DFT results

Al2O3 on In0.5Ga0.5As(110), Al atom (bonded to 3 O at 1.70 to 1.86 Å and 1 As at 2.45 Å; 1.3 Å into the amorphous Al2O3 from the interface) in a stack
functional: HSE06
remark: one small model of the interface; the alloy is an ordered stand-in
ground-state intrinsic atomic orbital (IAO) charge on the aluminum atom: 1.17 e

amorphous Al$_{2}$O$_{3}$ film on amorphous InGaZnO$_{4}$, Al atom (bonded to 3 O at 1.72 to 1.77 Å and 1 N at 1.87 Å; bonded to the added N; 0.5 Å into the amorphous Al2O3 from the interface) at an O vacancy with added N (charge +1; 0.1 Å into the amorphous InGaZnO4 from the interface) in a stack
functional: HSE06
remark: one small model of the interface; includes a wider rearrangement of the stack
ground-state intrinsic atomic orbital (IAO) charge on the aluminum atom: 1.30 e

a-Al$_{2}$O$_{3}$-coated SnO(001), Al atom (bonded to 5 O at 1.81 to 2.12 Å; 3.0 Å into the amorphous Al2O3 from the interface) in a stack
functional: HSE06 on HSE06+D3(BJ) geometries
remark: one small model of the interface
ground-state intrinsic atomic orbital (IAO) charge on the aluminum atom: 1.33 e

Al$_{2}$O$_{3}$/Ga-terminated GaSb(001), Al atom (bonded to 5 O at 1.74 to 1.97 Å; 2.8 Å into the amorphous Al2O3 from the interface) in a stack
functional: HSE06
remark: one small model of the interface
ground-state intrinsic atomic orbital (IAO) charge on the aluminum atom: 1.28 e

Al$_{2}$O$_{3}$ film on the GaN(0001) substrate, Al atom (bonded to 4 O at 1.69 to 1.84 Å; 2.3 Å from the defect's centre; 1.8 Å into the amorphous Al2O3 from the interface at the Ga face (0001) of GaN) at an O vacancy (charge +2; 0.8 Å into the amorphous Al2O3 from the interface at the Ga face (0001) of GaN) in a stack
functional: HSE06
remark: one small model of the interface; the glass has partly ordered; includes a wider rearrangement of the stack
ground-state intrinsic atomic orbital (IAO) charge on the aluminum atom: 1.34 e

amorphous Al$_{2}$O$_{3}$ film on amorphous Si$_{3}$N$_{4}$, Al atom (bonded to 4 O at 1.69 to 1.82 Å; 1.2 Å into the amorphous Al2O3 from the interface) in a stack
functional: HSE06
remark: one small model of the interface
ground-state intrinsic atomic orbital (IAO) charge on the aluminum atom: 1.37 e

amorphous HfO$_{2}$ film on amorphous Al$_{2}$O$_{3}$, Al atom (bonded to 4 O at 1.75 to 1.80 Å; 1.6 Å from the defect's centre; 0.9 Å into the amorphous Al2O3 from the interface) at an O vacancy (charge +2; 1.0 Å into the amorphous Al2O3 from the interface) in a stack
functional: HSE06
remark: one small model of the interface; includes a wider rearrangement of the stack
ground-state intrinsic atomic orbital (IAO) charge on the aluminum atom: 1.30 e

Al$_{2}$O$_{3}$ film on the Al$_{0.25}$Ga$_{0.75}$N(0001) substrate, Al atom (bonded to 4 O at 1.69 to 1.79 Å; 4.5 Å into the amorphous Al2O3 from the interface at the Ga face (0001) of Al0.25Ga0.75N) in a stack
functional: HSE06
remark: one small model of the interface; the glass has partly ordered
ground-state intrinsic atomic orbital (IAO) charge on the aluminum atom: 1.33 e

amorphous Al$_{2}$O$_{3}$ film on amorphous SiO$_{2}$, Al atom (bonded to 4 O at 1.74 to 1.82 Å; 2.5 Å from the defect's centre; 0.1 Å into the amorphous Al2O3 from the interface) at interstitial H (charge +1; 1.9 Å into the amorphous SiO2 from the interface) in a stack
functional: HSE06
remark: one small model of the interface
ground-state intrinsic atomic orbital (IAO) charge on the aluminum atom: 1.44 e

Al$_{2}$O$_{3}$/As-terminated GaAs(001), Al atom (bonded to 5 O at 1.86 to 1.95 Å; 2.2 Å into the amorphous Al2O3 from the interface) in a stack
functional: HSE06
remark: one small model of the interface
ground-state intrinsic atomic orbital (IAO) charge on the aluminum atom: 1.21 e

amorphous Al$_{2}$O$_{3}$ film on amorphous In$_{3}$GaZn$_{2}$O$_{8}$, Al atom (bonded to 4 O at 1.74 to 1.85 Å; 2.4 Å from the defect's centre; 5.0 Å into the amorphous Al2O3 from the interface) at an O vacancy with added N (charge 0; spin moment 1 μB; 5.3 Å into the amorphous Al2O3 from the interface) in a stack
functional: HSE06
remark: one small model of the interface
ground-state intrinsic atomic orbital (IAO) charge on the aluminum atom: 1.34 e

Si(001)/SiO$_{2}$/Al$_{2}$O$_{3}$ stack, Al atom (bonded to 4 O at 1.75 to 1.87 Å; 0.7 Å into the amorphous Al2O3 from the SiO2/Al2O3 interface nearest the channel's lower face) in a stack
functional: HSE06
remark: one small model of the interface
ground-state intrinsic atomic orbital (IAO) charge on the aluminum atom: 1.39 e